{"formula": "cubic CeRh3", "sg": "Pm-3m", "xc": "DFT (r2SCAN)", "plasma frequency [eV]": 5.44, "square root of the mean-square Fermi velocity [×10⁵ m/s]": 4.90, "product of electrical resistivity ρ and carrier mean free path λ [×10⁻¹⁶ Ω m²]": 8.33}
{"formula": "orthorhombic AlCrO4", "sg": "Cmmm", "xc": "r²SCAN+U", "plasma frequency [eV]": 1.14, "square root of the mean-square Fermi velocity [×10⁵ m/s]": 1.52, "product of electrical resistivity ρ and carrier mean free path λ [×10⁻¹⁶ Ω m²]": 65.4, "plasma frequency along the direction where it is lowest [eV]": 0.98, "maximum plasma frequency [eV]": 1.33, "product of bulk resistivity and mean free path (ρ0λ) along the optimal axis [×10⁻¹⁶ Ω m²]": 45.2}